DFT results

Calculations on an F atom (bonded to Hf of the surface; accepting an H bond from N; one of 2 alike) of reacted XeF2 (split into Xe (with no bond to the surface) and 2 × F (on Hf)) on aminated monoclinic HfO2(001) slab with 3.8 NH2 and 3.8 OH per nm², both in bridge sites (adsorbate coverage of 0.95 per nm²) with r2SCAN+rVV10 (remark: the surface is metastable, as it has a lower form; other products may be lower) yield an adsorbate–substrate bond distance d(F–Hf) of 2.01 Å, a r(H···A) as hydrogen-bond acceptor from N–H of 2.00 Å and a Δz above the uppermost heavy atom of the adsorbate-free surface of 0.3 Å.